Simulation summary

the elementary step BC* → C* + B* over the silicon-terminated (10-12) facet of NbSi2 was studied in rev-vdW-DF2 (remark: this method missed its lab check; the saddle has no imaginary mode on a rigid slab; the surface itself rearranges; the barrier may be too low, as DFT didn't follow the whole path), where its barrier height from the adsorbed reactant to the transition state equals 1.34 eV.

the reaction CH3CH2I* → CH2CH2I* + H* on W(110) was studied in optB88-vdW//rev-vdW-DF2 (remark: the same calculation in rev-vdW-DF2 missed its lab check; further bonds break past the saddle), where its barrier height from the adsorbed reactant to the transition state equals 0.13 eV and its transition-state energy referenced to the vapor-phase reactant equals -1.20 eV.

the reaction MoF* → Mo* + F* on Mo(321) precovered with 5.4 F per nm² (A = 1.11 nm²) was studied in r2SCAN+rVV10//rev-vdW-DF2 (remark: the same calculation in rev-vdW-DF2 missed its lab check on clean surfaces' barriers; the layer rearranges into a higher form than its reference, and a lower one may exist), where its barrier height from the adsorbed reactant to the transition state equals 0.60 eV.

the reaction AlH(dmap)* → Al(dmap)* + H* on Cu(111) (dmap: 1-dimethylamino-2-propoxide) was studied in r2SCAN+rVV10//rev-vdW-DF2 (remark: the same calculation in rev-vdW-DF2 missed its lab check), where its barrier height from the adsorbed reactant to the transition state equals 0.07 eV.

Al(CH3)3F* -> Al(CH3)3* + F* on γ-TiAl(110) with Al termination was studied in optB88-vdW//rev-vdW-DF2 (remark: the same calculation in rev-vdW-DF2 missed its lab check; the surface itself rearranges; DFT didn't follow the whole path; further bonds break past the saddle), where its barrier height from the adsorbed reactant to the transition state equals 0.74 eV.

Within RPBE//rev-vdW-DF2, CH2C* dissociation to CHC* + H* at the (111) surface of platinum is found to have a barrier height from the adsorbed reactant to the transition state of 1.62 eV.

Within RPBE//rev-vdW-DF2, the reaction Rh(acac)(cod)* → Rh(CH3C(O)CHC(CH2)O)(cod)* + H* on Rh(211) (acac: acetylacetonate, cod: 1,5-cyclooctadiene) is found to have a barrier height from the adsorbed reactant to the transition state of 0.48 eV and a transition-state energy referenced to the vapor-phase reactant of 0.58 eV.

Within rev-vdW-DF2, the formation of Mo(NH3)(CO)2* and CO* from Mo(NH3)(CO)3* on the Mo/N-terminated (001) facet of β-phase Mo2N (remark: this method missed its lab check; only an estimate, as no saddle converged) is found to have a barrier height from the adsorbed reactant to the transition state of 0.24 eV.

Within optB88-vdW//rev-vdW-DF2, the reaction Al(Me-amd)(CH3)2* → Al(Me-amd)(CH3)* + CH3* on Ru(0001) (Me-amd: N,N'-dimethylacetamidinate) (remark: the same calculation in rev-vdW-DF2 missed its lab check; a bond is so stretched that an adsorbate may be little more than its pieces) is found to have a barrier height from the adsorbed reactant to the transition state of 0.05 eV.

the formation of cyclo[CH(Si)CHCHCHCH]* and Cl* from cyclo[CH(SiCl)CHCHCHCH]* on the Si termination of IrSi(011) (lattice constants b < a < c) was studied in optB88-vdW//rev-vdW-DF2 (remark: the same calculation in rev-vdW-DF2 missed its lab check; the saddle is mainly another motion than the bond's breaking), where its barrier height from the adsorbed reactant to the transition state equals 0.69 eV.

SiF2CH3(a) → CH3(a) + SiF2(a) on the (110) face of CsCl-prototype RuSi terminated by both Ru and Si was studied in r2SCAN+rVV10//rev-vdW-DF2 (remark: the same calculation in rev-vdW-DF2 missed its lab check), where its barrier height from the adsorbed reactant to the transition state equals 1.08 eV.

Within rev-vdW-DF2, the reaction SiH3N(CH3)2* → SiH2N(CH3)2* + H* on Si-terminated CoSi2(111) precovered with 16.1 Si per nm² (1.12 nm² cell) (remark: this method missed its lab check on clean surfaces' barriers) is found to have a barrier height from the adsorbed reactant to the transition state of 0.45 eV and a transition-state energy referenced to the vapor-phase reactant of -0.33 eV.

the reaction Si3H8* → SiH3SiH2SiH2* + H* on Si-terminated C49-TiSi2(021) (axes a < c < b) was studied in rev-vdW-DF2 (remark: this method missed its lab check; an adsorbate has partly split; the barrier may be too low, as DFT didn't follow the whole path), where its barrier height from the adsorbed reactant to the transition state equals 0.21 eV.

Within rev-vdW-DF2, the reaction Al(CH3CH(CH2)CH3)I* → Al(CH3CH(CH2)CH3)* + I* on Al-terminated θ-CuAl2(001) (remark: this method missed its lab check) is found to have a barrier height from the adsorbed reactant to the transition state of 0.28 eV.

the reaction Ti(N(CH3)2)2Cl2* → Ti(CH3NCH2)(N(CH3)2)Cl2* + H* on Al-terminated Al3Ti(110) was studied in rev-vdW-DF2 (remark: this method missed its lab check), where its barrier height from the adsorbed reactant to the transition state equals 1.61 eV and its transition-state energy referenced to the vapor-phase reactant equals -0.57 eV.

Within RPBE//rev-vdW-DF2, cleavage of oxygen from surface-bound HCHO, with CH2 and O both staying adsorbed, on tetragonal WSi2(112) terminated by silicon (remark: the surface itself rearranges) is found to have a barrier height from the adsorbed reactant to the transition state of 0.91 eV and a transition-state energy referenced to the vapor-phase reactant of -0.36 eV.

Al(CH3)3Cl* → Al(CH3)2Cl* + CH3* on Al-terminated RuAl(100) was studied in RPBE//rev-vdW-DF2 (remark: an adsorbate has partly split; only an estimate, as no saddle converged), where its barrier height from the adsorbed reactant to the transition state equals 0.30 eV.

the reaction C2H6* → 2 CH3* on Co/Si-terminated CoSi(100) was studied in r2SCAN+rVV10//rev-vdW-DF2 (remark: the same calculation in rev-vdW-DF2 missed its lab check; the slab's lower magnetic state isn't used), where its barrier height from the adsorbed reactant to the transition state equals 2.35 eV and its transition-state energy referenced to the vapor-phase reactant equals 1.90 eV.

the reaction Ta(HCl)N* → TaN* + HCl* on N-terminated ε-TaN(10-11) was studied in RPBE//rev-vdW-DF2 (remark: freeing the products takes more than this barrier; only an estimate, as no saddle converged; a reactant or product has no intact minimum), where its barrier height from the adsorbed reactant to the transition state equals 0.01 eV.

the elementary step CH3N(C)CHCH2N(CH2)CH2* → CH3N(C)CHCH2* + CH2NCH2* on CoAl(110) with mixed Al/Co termination was studied in optB88-vdW//rev-vdW-DF2 (remark: the same calculation in rev-vdW-DF2 missed its lab check), where its barrier height from the adsorbed reactant to the transition state equals 0.85 eV.

Within rev-vdW-DF2, dissociation of adsorbed CCCC into 2 adsorbed C2 on the Si-terminated tetragonal MoSi2(112) surface (remark: this method missed its lab check; the saddle has no imaginary mode on a rigid slab; the surface itself rearranges; the barrier may be too low, as DFT didn't follow the whole path) is found to have a barrier height from the adsorbed reactant to the transition state of 1.86 eV.

bond cleavage in CH2NH* to yield CH2* and NH* on the Si-terminated TiSi(210) slab (bulk cell with b < c < a) was studied in r2SCAN+rVV10//rev-vdW-DF2 (remark: the same calculation in rev-vdW-DF2 missed its lab check), where its barrier height from the adsorbed reactant to the transition state equals 1.06 eV and its transition-state energy referenced to the vapor-phase reactant equals -0.70 eV.

Within RPBE//rev-vdW-DF2, the reaction Al(N(CH3)2)2(iPr-amd)* → Al(N(CH3)2)2* + iPr-amd* on Al/Ni-terminated NiAl(110) (iPr-amd: N,N'-diisopropylacetamidinate) (remark: the barrier may be too low, as DFT didn't follow the whole path; the reactant is unbound in this method, so this means little) is found to have a barrier height from the adsorbed reactant to the transition state of 1.07 eV.

the CH2NC(CH3)NCH2* → CH2NC(CH3)NCH* + H* step on the Ni-terminated δ-Ni2Si(100) slab (axes b < a < c) was studied in RPBE//rev-vdW-DF2, where its barrier height from the adsorbed reactant to the transition state equals 0.99 eV.